Calculated properties

W2Se3Te in #26, two-dimensional crystal, 1L; LDA (remark: doubtful); electron affinity χ: 3.99 eV
Cd2Hg2S3Se in P3m1, (11-20) surface, 8.5 Å film; PBE; electron affinity χ: 4.61 eV